SiH3SiH2 adsorbed on Si-precovered Mo(110) with 10.7 Si atoms per nm², 1.12 nm² cell by rev-vdW-DF2 -> shortest bond between an Si atom of the adsorbate and an Si atom of the surface 2.35 Å, max. Si-H bond length (adsorbate) 1.50 Å, internal Si-Si bond length of the adsorbate 2.35 Å
Si3N4(10-10) (β phase, NH2: 4.5 nm⁻², NH: 4.5 nm⁻²), surface N atom (bonded to 3 Si; 2.4 Å below the surface's top heavy atom; one of 12 alike) by r²SCAN+rVV10 -> N-Si bond length (min) 1.73 Å, largest bonded N–Si distance 1.74 Å
free-standing ZrO2 slab (parent phase: polar orthorhombic Pca21, orientation: (001), cation layers: 3), polar axis c, bare, faces named by its polarization as cut by r²SCAN+rVV10 (remark: not checked against measurements; the film left that phase as it relaxed, and what it became depends on the search) -> average bond length d_avg of O coordinated to 2 metal atoms at the surface with negative polarization charge 2.03 Å, mean QTAIM charge of O coordinated by 2 cations at the negative-polarization surface -1.28 e, average bond length d_avg of O coordinated to 3 metal atoms at the surface with negative polarization charge 2.11 Å, mean QTAIM charge of O coordinated by 3 cations at the negative-polarization surface -1.33 e
gas-phase reaction As(OMe)3 + H2O → As(OH)(OMe)2 + MeOH by transition-state theory on PBE0-D3(BJ) (remark: not checked against measurements; the barrier from the reactants' complex may be much higher) -> log10(k′/s⁻¹), with k′ the pseudo-first-order rate constant at 100 Pa co-reactant and 200 °C -8.6, log10(k′/s⁻¹), with k′ the pseudo-first-order rate constant at 100 Pa co-reactant and 300 °C -6.8, log10(k′/s⁻¹), with k′ the pseudo-first-order rate constant at 100 Pa co-reactant and 400 °C -5.4
InGaZnO4 in a low-density amorphous state at 5.53 g/cm³, In atom (neighbours O at 2.08, 2.12, 2.15, 2.15, 2.30 and 2.40 Å; nearest metal In at 3.16 Å; 4.42 Å from the defect) at an O vacancy (charge +1; the missing O was bonded to 2 Ga and 3 Zn; nearest metals Ga at 1.6 Å, Zn at 2.3 Å, Zn at 2.4 Å, Ga at 2.4 Å and Zn at 2.4 Å) by LAK on r²SCAN geometries (remark: a learned potential made the glass; this form is never the stable one in HSE06) -> s-projected atomic spin population (PAW sphere) 0.002 electrons, atomic p spin population (PAW sphere) 0.002 electrons, on-site d spin population (PAW sphere) 0.001 electrons
P substituting for Ni at the coincidence interface of NiAl(110) with O-terminated α-quartz SiO2(0001), one solute atom per 1.74 nm², matched at 15:8 surface cells, rotated by 30°, SiO2 strained by 2.9% and 0.8% by RPBE (remark: the same calculation in r2SCAN missed its lab check; an idealized interface, with no sites tried inside the SiO2; the partner has distorted; the fracture surfaces are metastable; the conductor would break within itself first; the bare oxygen-rich face may have a lower form) -> solute-induced change in the work of separation per solute atom in the Rice-Wang model, solute on the NiAl side after fracture (negative = embrittling) -0.10 eV
regular Zn-O bond near the boundary between an amorphous SiO2 layer and its amorphous InGaZnO4 underlayer (model 2), 0.1 Å into the amorphous SiO2 from interface 1, total charge 0, reaction: Zn-O + HF → Zn-F + H-O by r²SCAN+rVV10 (remark: one path at one site in one model; may include a change elsewhere in the stack; not checked against measurements) -> forward reaction barrier 0.45 eV, reverse reaction barrier 0.96 eV, ΔE = E_final − E_initial -0.52 eV
gas-phase dissociative electron attachment e⁻ + TiF4(OMe2) → TiF4⁻ + Me2O by r²SCAN-D4//ωB97X-D3(BJ) (remark: not checked against measurements) -> thermodynamic energy threshold E_thr at 0 K -0.50 eV
amorphous Ga2O3, Ga atom (bonded to 4 O at 1.80 to 1.86 Å), defect-free, quenched sample 3 by HSE06 on r²SCAN geometries (remark: such values missed their lab check; a learned potential made the glass) -> ⁷¹Ga QCC (C_Q) -19.1 MHz
gas-phase reaction SnH3Ph → SnH2 + C6H6 by transition-state theory on r²SCAN-D4//PBE0-D3(BJ) (remark: not checked against measurements) -> lg(k∞/s⁻¹) at T = 200 °C -8.5, lg(k∞/s⁻¹) at T = 300 °C -4.8, lg(k∞/s⁻¹) at T = 400 °C -2.1
ZnO (P63mc) with Si on 2.08% of the Zn sites (8.8×10²⁰ cm⁻³), periodic array of neutral dopants, at the undoped r2SCAN lattice, no spin-orbit coupling by HSE06 on r²SCAN geometries (remark: this method missed its lab check) -> height of the Fermi level above the valence band top 3.784 eV, doping-induced increase in optical bandgap 1.459 eV, electron optical effective mass 0.484 m0, unscreened plasma energy ħω_p 2.24 eV
gaseous SnHCl, name: chlorohydridotin by ωB97X-D3(BJ) -> ZPVE 0.170 eV
gas-phase reaction Hf(MeCp)Br3 → Hf(MeCp)Br2 + Br by ωB97M(2)//PBE0-D3(BJ) (remark: not checked against measurements) -> reaction enthalpy for bond cleavage at 298 K 424.0 kJ/mol
single Ir adatom at an Cu-substituted A-type step of Ir(111), with every second edge atom replaced by Cu by transition-state theory on r²SCAN+rVV10 (remark: this method missed its lab check on barriers; the added element's arrangement is assumed) -> intralayer hop rate per path on the terrace, 25 °C 4900 s⁻¹, intralayer hop rate per path on the terrace, 100 °C 290000 s⁻¹, intralayer hop rate per path on the terrace, 250 °C 3e+07 s⁻¹, intralayer hop rate per path on the terrace, 400 °C 3.9e+08 s⁻¹
anatase TiO2 [I41/amd], Mg on Ti's site, charge -1, spin 1/2, about C2v symmetry, nucleus: Ti with 6 O at 1.84 to 2.07 Å, 2.07 Å from the atom with the most spin, mean of 2 alike by hybrid DFT (HSE06) (remark: this charge is never the stable one) -> PAW-sphere p spin population of the atom -0.003 electrons, integrated d spin density inside the atomic PAW sphere -0.022 electrons
TiI4 adsorbed on hydroxylated α-quartz SiO2(0001) with 9.7 geminal OH groups per nm², coverage 0.70 per nm², intact by r²SCAN+rVV10 -> net charge of the adsorbed species by Bader partitioning 0.07 e, ΔE_vac on adsorption 0.22 eV
NH3 on Ni(111), 0.85 nm² cell by harmonic free energies on rev-vdW-DF2 (remark: not checked against measurements; rough, and ignores reactions) -> steady coverage at thermodynamic equilibrium under 10 Pa NH3 at 200 °C 0.0 per nm², steady coverage at thermodynamic equilibrium under 10 Pa NH3 at 300 °C 0.0 per nm², steady coverage at thermodynamic equilibrium under 10 Pa NH3 at 400 °C 0.0 per nm²
zinc-blende GaAs [F-43m], interstitial Al, charge +3 by r²SCAN + T-matrix (remark: not checked against measurements; the defect's scattering is probably a little low; a weak resonance can come from the cell's size) -> phonon-scattering resonance frequency f_res 4.2 THz
diamond cubic Si [Fd-3m, #227], interstitial yttrium (Y_i), charge +2, spin 1/2, about C3v symmetry, nucleus: Si with 4 Si at 2.31 to 2.35 Å, 4.86 Å from the atom with the most spin by hybrid DFT (HSE06) -> net spin within the atom's Voronoi cell 0.000 electrons, s-projected spin magnetization within the atom's PAW sphere 0.002 electrons, PAW-sphere p spin population of the atom -0.001 electrons, integrated d spin density inside the atomic PAW sphere 0.001 electrons
HfO2:N in the monoclinic P21/c phase, N on 3.12% of the anion sublattice, compensating V_O on 1.56% of sites, stress-free, Hf32O61N2 cell by hybrid DFT (HSE06) (remark: not checked against measurements) -> one third of the trace of the optical dielectric tensor 4.33
Si-adsorbed hcp Ru(10-10) surface with one Si adatom per surface cell, cut with its top layer 0.78 Å above the next, 92 Å² surface cell by PBEsol + Boltzmann transport (remark: the same calculation in r2SCAN missed its lab check) -> degree of diffuse electron scattering, 1 - p (0 when purely specular) 0.677, one surface's contribution to (ρ − ρ_0)d in a thick film, averaged over all current directions 4.59 μΩ cm nm, Δρ·d per surface, thick-film limit, I ∥ [1-210] 5.76 μΩ cm nm, Δρ·d per surface, thick-film limit, I ∥ [0001] 3.41 μΩ cm nm, diffuse scattering cross-section per defect, σ_diff 21.4 Å², defect-induced increase in the resistivity-thickness product, scaled to a defect density of 1 nm⁻² 1.45 μΩ cm nm
Al2O3-covered, arsenic-terminated GaAs(001), O atom (bonded to 3 Al at 1.75 to 1.89 Å; 6.0 Å into the amorphous Al2O3 from the interface) in a stack by HSE06 ΔSCF (remark: atoms' shifts narrowly missed their lab check; one small model of the interface) -> O 1s chemical shift from the average binding energy in the bulk-like region of the amorphous Al2O3 0.60 eV
decomposition of adsorbed Ti(N(CH3)2)(NH) to adsorbed Ti(NH) and N(CH3)2 species on the N/Ti-terminated (100) surface of TiN by optB88-vdW//rev-vdW-DF2 (remark: the same calculation in rev-vdW-DF2 missed its lab check; an earlier saddle may be higher) -> reaction barrier measured from the adsorbed reactant 1.68 eV
zinc-blende AlAs [F-43m], Sc on Al's site by DFT (r2SCAN) -> Q_Bader(Sc), q = 0 1.68 e
amorphous indium-gallium oxide (1:1 In:Ga), O atom (neighbours Ga at 1.84 Å (which has 4 O), In at 2.03 Å (5 O), In at 2.21 Å (6 O)), defect-free, quenched sample 2, rearranged to a lower form, 1 eV broadening, energy scale calibrated to ZnO's measured peak by LAK with a full core hole on r²SCAN geometries (remark: such values missed their lab check; a learned potential made the glass) -> O K-edge absorption onset at a cross section of 0.25 Mb 531.75 eV, centroid energy of the O K-edge absorption spectrum between 528 and 548 eV 538.24 eV, E_peak (O K-edge XAS, peak 1 of 2) 535.3 eV, O K-edge photoabsorption peak location (no. 2 of 2) 544.7 eV
fcc Cu(100) with 7.8 nm⁻² of F, randomly deposited and then annealed, mean of 2 samples, 102 Å² surface cell by DFT (r2SCAN) -> mean interatomic distance of bonded Cu–F pairs linking added atoms and substrate 2.08 Å
freestanding Hf0.5Zr0.5O2 membrane with (110) faces and 6 cation layers, derived from the tetragonal P42/nmc polymorph, indexed on a 3.6 × 3.6 × 5.2 Å cell, Hf and Zr in alternate planes, 1×2 cell, bare, held to its symmetry by r²SCAN+rVV10 (remark: not checked against measurements; keeps its phase only while its symmetry is held) -> eff. coordination no., cation layer 1 from the surface, avg. of both faces 5.3, eff. coordination no., cation layer 2 from the surface, avg. of both faces 6.3, eff. coordination no., cation layer 3 from the surface, avg. of both faces 6.7
unsupported 4-cation-layer HfO2 (001) slab cleaved from the centrosymmetric orthorhombic Pbcn phase, indexed on a 4.9 × 5.7 × 5.2 Å cell, bare by one-shot HSE06 on r²SCAN+rVV10 orbitals and geometries (remark: not checked against measurements; the k-mesh can miss a band edge) -> ionization energy averaged over both surfaces 7.65 eV, EA (average of both surfaces) 2.49 eV, calculated VBM–CBM gap (counting any surface states) 5.16 eV
the aqueous cleavage of the Si-Si bond of SiH(GeH3)2-SiH3 (a cluster model of SiGe) by water, 3 further explicit waters, in pure water, direct path with no adduct by LC-ωPBE-D3(BJ)/SMD//B3LYP-D4 (remark: this method missed its lab check; in ωB97M-V/SMD it lies below a neighboring minimum, so is no barrier from that side) -> Gibbs free energy change from the isolated reactants to the second transition state (involving 3 H transfers) at 25 °C 137.9 kJ/mol
gaseous Mo(OH)3, name: trihydroxomolybdenum by ωB97M-V//ωB97X-D3(BJ) -> Mo 4d weight in the excess-electron MO of the relaxed anion 45 %, Mo 5s weight in the excess-electron MO of the relaxed anion 44 %, weight of the relaxed anion's excess-electron orbital outside the span of the occupied free-atom shells 6 %, RMS radius of the excess-electron orbital in the relaxed anion 2.3 Å
gas-phase reaction B(OtBu)3 → B(OH)(OtBu)2 + Me2C=CH2 by transition-state theory on ωB97M-V//PBE0-D3(BJ) (remark: not checked against measurements) -> lg(k∞/s⁻¹) at T = 200 °C -12.0, lg(k∞/s⁻¹) at T = 300 °C -7.3, lg(k∞/s⁻¹) at T = 400 °C -4.0
rutile TiO2 with 2 Sc for Ti and 1 Mo for Ti in 8 formula units, lowest arrangement found, stress-free, space group Imm2, the ideal rutile cell's axes a ≤ b by DFT (PBEsol) (remark: not checked against measurements; undoped rutile TiO2 comes out much too soft; includes local shifts around the defects) -> site-averaged Ti polar displacement δ_a 0.043 Å, average b-axis polar displacement of titanium atoms 0.043 Å, mean polar off-centring of titanium along the c axis 0.000 Å